Formula  Case  Method  Remark  Removal energy at the easiest site found, with any ligands taken from the surface [eV]
Cl/In0.5Ga0.5As(110) with 16.5 Cl atoms nm⁻² adsorbed on the originally clean surface  removal of one surface atom as InCl3(g), surface area of 1.46 nm² per cell  rev-vdW-DF2//r2SCAN+rVV10  not checked against measurements; a rebuilt layer, which a real surface needn't reach; an upper bound; the alloy is an ordered stand-in  1.42
initially bare 4H-SiC(11-20), after adsorbing 14.9 HCl per nm²  removal of one surface atom as SiCl4(g), 1.07 nm² cell  rev-vdW-DF2//r2SCAN+rVV10  not checked against measurements; a rebuilt layer, which a real surface needn't reach; an upper bound  3.54
initially bare tetragonal SrTiO3(001), SrO-ended, after adsorbing 2.5 HF per nm²  removal of one surface atom as H2O(g), 1.21 nm² cell  rev-vdW-DF2//r2SCAN+rVV10  not checked against measurements; an upper bound  1.71
restructured C54 TiSi2(001) with 23.0 O nm⁻² adsorbed on the initially bare surface  removal of one surface atom as SiO(g), surface area of 1.57 nm² per cell  RPBE//r2SCAN+rVV10  not checked against measurements; a rebuilt layer, which a real surface needn't reach; an upper bound  4.15